orthorhombic NiGe in Pnma, +2% biaxial strain in the (001) plane | SevenNet-0 (machine-learned potential) | energy difference ΔE with respect to the unstrained lattice 4.019 meV/atom | direction-averaged in-plane stress σ_ip (positive for tension) 2.483 GPa